K3YIr2O9 (space group P63/mmc) / DFT-r2SCAN / mean spins with what they induce (Ir): 2.38 μB
Cl4 Cr1 Na1 (space group C2/c) / r2SCAN+U+rVV10 / mean spins with what they induce (Cr): 3 μB
BaLa(BO3)2 (space group R-3) / DFT-r2SCAN / mean spins with what they induce (O): 0.17 μB
Mn1 Se3 Zn2 (space group Cc) / DFT-r2SCAN / mean spins with what they induce (Mn): 4.94 μB
conichalcite calcium copper arsenate hydroxide / r2SCAN+U / mean spins with what they induce (Cu): 1 μB
Ag1 Cs1 F5 Ni1 (space group Imma) / r2SCAN+U / mean spins with what they induce (Ag): 1 μB / mean spins with what they induce (Ni): 2 μB
Tl2IrBr2Cl4 (space group C2/m) / DFT-r2SCAN / mean spins with what they induce (Ir): 0.99 μB
Ca2 Cr1 Fe1 O5 (space group Pnma) / DFT-r2SCAN / mean spins with what they induce (Fe): 4.73 μB / mean spins with what they induce (Cr): 2.84 μB
Ba1 Mn2 O14 P4 (space group P-1) / r2SCAN+U / mean spins with what they induce (Mn): 4 μB
MnSb2O6 (space group P321) / r2SCAN+U / mean spins with what they induce (Mn): 5 μB
Cl6 Na1 Ni1 Rb2 (space group P-3m1) / DFT-r2SCAN / mean spins with what they induce (Ni): 1 μB
Co1 F8 Fe2 (space group I-42m) / r2SCAN+U / mean spins with what they induce (Co): 3 μB / mean spins with what they induce (Fe): 5 μB
O6 Ru1 Te2 (space group P21/c) / DFT-r2SCAN / mean spins with what they induce (Ru): 2 μB
Al5 Hf1 Mn1 Ni1 (space group I4mm) / DFT-r2SCAN / mean spins with what they induce (Mn): 3.18 μB
Mg1 Mn1 O7 P2 (space group C2) / r2SCAN+U / mean spins with what they induce (Mn): 5 μB
Mo1 O8 P2 Sr1 (space group P-1) / r2SCAN+U / mean spins with what they induce (Mo): 2 μB
MnPSe3 (space group C2/m) / DFT-r2SCAN / mean spins with what they induce (Mn): 4.93 μB
Cl6 Cs1 Tl1 W1 (space group P312) / r2SCAN+U+rVV10 / mean spins with what they induce (W): 2 μB
HfVCr (space group Imma) / DFT-r2SCAN / mean spins with what they induce (Cr): 1.55 μB
Ag1 Co1 O8 Se2 (space group C2/m) / r2SCAN+U / mean spins with what they induce (Ag): 1 μB / mean spins with what they induce (Co): 3 μB
Br5 Co1 Cs1 Cu1 (space group P-1) / r2SCAN+U+rVV10 / mean spins with what they induce (Co): 3 μB
Bi1 Co1 O5 P1 (space group P21/c) / r2SCAN+U / mean spins with what they induce (Co): 3 μB
Fr2 Mn1 Po2 (space group Ibam) / DFT-r2SCAN / mean spins with what they induce (Mn): 4.9 μB
Cr1 F6 Fr1 Zn1 (space group Imma) / r2SCAN+U / mean spins with what they induce (Cr): 3 μB
ScHfCo (space group C2/m) / DFT-r2SCAN (remark: With all its spins parallel, the crystal lies 14 meV per spin above this order in r2SCAN, which is far less than in the model. So its spins don't follow the model, and none of these values can be relied on) / mean spins with what they induce (Co): 0.81 μB
Eu(H2PO4)2·H2O (space group P-1) / r2SCAN+U / mean spins with what they induce (Eu): 7 μB
Ba1 Co2 Nd1 O5 (space group P4/mmm) / DFT-r2SCAN / mean spins with what they induce (Co): 2.63 μB
rock-salt europium(II) telluride / r2SCAN+U / mean spins with what they induce (Eu): 6.98 μB
I1 Mn1 O6 Rb1 (space group P312) / DFT-r2SCAN / mean spins with what they induce (Mn): 3 μB
Cr1 Na1 O4 Rb2 (space group P21) / r2SCAN+U / mean spins with what they induce (Cr): 1 μB
Mg2MnGaN4 (space group Pmn21) / DFT-r2SCAN / mean spins with what they induce (Mn): 2 μB
Ag1 Cr1 F4 (space group P21/c) / r2SCAN+U / mean spins with what they induce (Cr): 3 μB